| compound | symmetry | case | theory | remark | result | lab value |
|---|---|---|---|---|---|---|
| trigonal ordered In₀.₅Al₀.₅N | P3m1 | with +1% equibiaxial strain parallel to (0001) in the ordered crystal's frame | DFT-PBEsol | - | a 3.340 Å; lattice parameter c 5.407 Å | - |
| hexagonal W₂TaN₃ | P6̄2m | - | DFT-PBEsol | - | a 4.979 Å; lattice parameter c 2.864 Å; density 15.95 g cm⁻³; mean nearest-neighbour distance 2.191 Å; closest atom–atom distance 2.190 Å | - |
| B1 PbSe | - | - | DFT-PBEsol | - | a 6.098 Å; density 8.384 g cm⁻³; mean nearest-neighbour distance 3.049 Å; closest atom–atom distance 3.049 Å | a = 6.117 Å (cubic), density 8.15 g/cm³ (300 K) |
| trigonal MnCdTe₂ | P3̄m1 | - | DFT-PBE | not the ground state | a 4.241 Å; lattice parameter c 6.890 Å; density 6.538 g cm⁻³; mean nearest-neighbour distance 2.958 Å; closest atom–atom distance 2.920 Å | - |
| HgMgS2 | P3m1 | - | DFT-PBEsol | - | a 4.098 Å; lattice parameter c 6.599 Å; density 4.999 g cm⁻³; mean nearest-neighbour distance 2.479 Å; mean S–neighbor distance (4 nearest neighbors) 2.500 Å | - |
| In3GaO6 | R3 | Zr substituting for In (site 3 of 3), 1 in 12 | DFT-PBEsol | - | a 5.410 Å; lattice parameter c 14.28 Å; ⟨d⟩ from the doped site to its 6 NNs 2.126 Å; volume change per atom 1.031 % | - |
| hexagonal ordered Ta₀.₂Nb₀.₈N | P6̄m2 | tantalum-site titanium (TiTa), site fraction 1/4 | DFT-r2SCAN | - | a 2.947 Å; lattice parameter c 14.35 Å; ⟨d⟩ from the doped site to its 6 NNs 2.215 Å; volume change per atom -0.496 % | - |
| Rb2MoAgCl6 | Fm-3m | Se substituting for Cl, 1 in 18 | DFT-PBEsol | - | a 10.14 Å; ⟨d⟩ from the doped site to its 2 NNs 2.466 Å; volume change per atom 0.320 % | - |
| tetragonal ordered Hf₀.₇₅Zr₀.₂₅O₂ | I4̄2m | - | DFT-PBEsol | - | a 5.049 Å; lattice parameter c 10.30 Å | - |
| Ga3Sb2P | Imm2 | Te substituting for P, 11.1% Te | DFT-r2SCAN | - | a 4.234 Å; lattice parameter b 12.55 Å; lattice parameter c 5.904 Å; ⟨d⟩ from the doped site to its 4 NNs 2.711 Å; volume change per atom 1.857 % | - |
| orthorhombic Y₂PF₃ | Cmmm | - | DFT-r2SCAN | - | a 7.935 Å; lattice parameter b 8.612 Å; lattice parameter c 4.194 Å | - |
| rhombohedral NbTiCN | R3m | - | DFT-PBEsol | - | a 3.060 Å; lattice parameter c 15.11 Å; density 6.782 g cm⁻³; mean nearest-neighbour distance 2.146 Å; closest atom–atom distance 2.118 Å | - |
| tetragonal Al₂CoRh | P4/mmm | - | DFT-PBE | - | a 2.940 Å; lattice parameter c 5.829 Å; density 7.114 g cm⁻³; mean nearest-neighbour distance 2.517 Å; closest atom–atom distance 2.495 Å | - |
| trigonal Ti₂ZrN₃ | P3̄m1 | - | DFT-r2SCAN | - | a 3.087 Å; lattice parameter c 7.547 Å | - |
| PbCdI4 | P3m1 | In substituting for Cd, 1 in 4 | PBE+D3(BJ) | - | a 4.393 Å; lattice parameter c 13.96 Å; ⟨d⟩ from the doped site to its 6 NNs 3.140 Å; volume change per atom 1.201 % | - |
| monoclinic Ta₂AgNaS₆ | C2/m | tantalum-site titanium (TiTa), site fraction 1/6 | DFT-PBE | - | a 14.44 Å; lattice parameter b 3.414 Å; lattice parameter c 7.849 Å; ⟨d⟩ from the doped site to its 8 NNs 2.570 Å; volume change per atom -0.740 % | - |
| PbAs2O6 | P-31m | Ge substituting for As, 1 in 6 | DFT-r2SCAN | - | a 4.927 Å; lattice parameter c 5.322 Å; ⟨d⟩ from the doped site to its 6 NNs 1.899 Å; volume change per atom -2.345 % | - |
| trigonal GaLiSSe | P3m1 | - | DFT-PBE | - | a 3.667 Å; lattice parameter c 6.274 Å | - |
| WS₂ | - | atomically thin sheet | DFT-PBEsol | - | a 3.146 Å; vertical height h between the lowest and highest atoms 3.137 Å | - |
| rhombohedral SnTiCd₂O₆ | R3 | tin-site gallium (GaSn), site fraction 1/4 | DFT-PBEsol | - | a 5.352 Å; lattice parameter c 14.84 Å; ⟨d⟩ from the doped site to its 6 NNs 2.020 Å; volume change per atom -1.319 % | - |
| anti-ReO3 Cu₃N | - | nitrogen-site carbon (CN), site fraction 1/8 | DFT-PBEsol | - | a 3.774 Å; ⟨d⟩ from the doped site to its 6 NNs 1.880 Å; volume change per atom 0.089 % | - |
| PtCoFe6 | R-3m | - | DFT-PBEsol | - | a 4.055 Å; lattice parameter c 19.88 Å | - |
| MoAsBr | - | atomically thin sheet | DFT-PBEsol | - | a 3.242 Å; vertical height h between the lowest and highest atoms 3.518 Å | - |
| hexagonal In₂SbI | P6₃mc | - | r²SCAN+D3(BJ) | - | a 4.573 Å; lattice parameter c 17.84 Å; density 4.918 g cm⁻³; mean nearest-neighbour distance 2.912 Å; mean layer spacing 8.918 Å | - |